Simulation summary

At the LDA on r2SCAN+rVV10 geometries level, an m-HfO2 (-111) slab in vacuum (P21/c, 6 cation layers) (bare, doped with 1 Al for Hf and 1 F for O per 44 Å² cell, dopants in the second cation layer) (remark: the same calculation in r2SCAN+rVV10 missed its lab check) shows a segregation energy from the film's middle (negative if favorable) of -0.202 eV per Al.

At the PBE0-D3(BJ)/SMD//B3LYP-D4 level, the reaction of the OH⁻ anion with Si(NH2)3–NHSi(CH3)3 (model compound for SiCN) that cleaves the Si–N linkage in water (microsolvated by 3 extra waters, 1 mol/L etchant, associative route) (remark: this method missed its lab check; the change with temperature is unreliable; ωB97M-V's Si-N barriers are far below those from measured etch rates) shows a log10 of the Eyring rate per bond in s⁻¹ (80 °C, 1 mol/L of etchant) of -0.2.